Simulation summary

formula; space group; system; theory; E_form [eV per atom]
Bi₂HfO₄Se; P4/mmm; -; vdW-DF-cx; -1.96
NiBe2B3; P21/m; -; r²SCAN; -0.06
RbBiMgPdO₆; P6₃22; -; r2SCAN+rVV10; -1.43
Mg2Pt2Sn; P3m1; -; PBE; -0.72
RbMn4AsSe3; I4mm; -; r2SCAN+rVV10; -0.85
P6S19; P1; -; r2SCAN+D4; -0.03
Be₃BN₃; P6₃; -; r²SCAN; -1.05
AgFe₂F₇; Cmc2₁; -; r2SCAN+U; -2.35
K₃AgO₂; R3̄c; -; r2SCAN+rVV10; -1.06
YAuPb; Pnma; ISPIN = 1; r²SCAN; -0.64
Zr(HPO₃)₂; P3̄m1; -; r2SCAN+D4; -2.33
BaSrF₄; P2₁/c; -; r²SCAN; -4.14
antiperovskite Sc₃TlC; -; -; PBE; -0.63
Mn2O2F; Imma; -; r²SCAN; -2.28
BeSbF₅; P3̄m1; -; r2SCAN+rVV10; -2.80
Na₂Cd₂O₃; Imma; -; r2SCAN+U; -1.35